Simulation summary

r2SCAN+rVV10 with HSE06 band edges gives NiS(022̄1) (R3m) deposited on Ca₂ZnN₂(001) (I4/mmm) (remark: this method failed a lab check: a barrier's change between two metals on one substrate) a Schottky barrier height for electrons of 1.23 eV and a Schottky barrier height for holes of 0.37 eV. r2SCAN+rVV10 predicts that Fm-3m Th(110) on Pna21 MgSiN2(010) (remark: this method failed a lab check: work of separation) has an interfacial work of separation of 2.11 J/m2. DFT-r2SCAN predicts that Cd on amorphous Al2O3 (remark: a learned potential made the glass) has a work function Φ of the detached electrode of 3.885 eV and an unrelaxed W_sep of 0.479 J/m2. HSE06+SOC predicts that the In₀.₇₅Ga₀.₂₅As₀.₈₇₅P₀.₁₂₅/InP interface, pseudomorphic on InP(001) has an Ec(InP) - Ec(In₀.₇₅Ga₀.₂₅As₀.₈₇₅P₀.₁₂₅) of 0.372 eV, an Ev(In₀.₇₅Ga₀.₂₅As₀.₈₇₅P₀.₁₂₅) - Ev(InP) of 0.447 eV, a calculated energy gap of In₀.₇₅Ga₀.₂₅As₀.₈₇₅P₀.₁₂₅ of 0.565 eV and a calculated energy gap of InP of 1.384 eV. r2SCAN with HSE06 band edges predicts that amorphous HfO₂ covered by crystalline Ta₃MoC₄, with 4.5 O/nm² at the interface (remark: a learned potential made the glass; doubtful) has a Schottky barrier height for holes of 2.467 eV. r2SCAN with HSE06 band edges predicts that crystalline Cu on amorphous HfO2 (remark: a learned potential made the glass; doubtful) has a Schottky barrier height for holes of 3.759 eV. DFT-r2SCAN predicts that tungsten in silver has a composition dependence of the stacking fault energy ∂γ_SFE/∂c of 1.643 mJ/m² per at.%, a SFE of the solute-free matrix of 18.212 mJ/m² and a solute misfit volume of -0.340 Å3. DFT-r2SCAN predicts that BeTe(001) covered by MgB₂ has an energy per unit interface area of 0.25 J/m2. r2SCAN with HSE06 band edges predicts that WN on AlN(10-10) (remark: this method failed its lab check) has a Schottky barrier height for electrons of 2.45 eV and a Schottky barrier height for holes of 3.16 eV. r2SCAN+rVV10 predicts that single-layer GaS in contact with Co(0001) has an unrelaxed work of adhesion of 0.858 J/m2, an interface distance d of 2.255 Å, a contact work function of 5.095 eV and a sheet-induced vacuum level shift of -0.920 eV. r2SCAN+rVV10 gives a film of ScSi(010) (Cmcm) on TiAlN₂(001) (P4/mmm) [rock salt (100)] an interfacial work of separation of 1.71 J/m2, a shortest nearest-neighbour distance across the interface of 2.03 Å and a contact potential of 0.98 eV. r2SCAN+rVV10 gives a RuAl(110) coating on YVO₄(110) an interface spacing of 1.63 Å. r2SCAN+rVV10 with HSE06 band edges predicts that Pnma PtGe(011) on P-3m1 Pr2O3(01-11) (remark: this method failed a lab check: a barrier's change between two metals on one substrate; 4f levels left out) has a Schottky barrier height for electrons of 2.21 eV and a Schottky barrier height for holes of 2.98 eV. r2SCAN+rVV10 with HSE06 band edges gives Ta₂Se(001) (P4/nmm) deposited on In₂Ge₂O₇(010) (C2/m) (remark: this method failed a lab check: a barrier's change between two metals on one substrate) a Schottky barrier height for electrons of 0.34 eV and a Schottky barrier height for holes of 3.53 eV. r2SCAN+rVV10 gives Fm-3m La(100) on P21 HfZrO4(001) [ferroelectric hafnia (100)] (remark: this method failed a lab check: work of separation) an interfacial work of separation of 2.33 J/m2. r2SCAN+rVV10 predicts that a film of IrSi(101) (Pnma) on RbCl(100) (Fm3̄m) has a shortest nearest-neighbour distance across the interface of 3.29 Å and an interfacial dipole shift of 0.86 eV.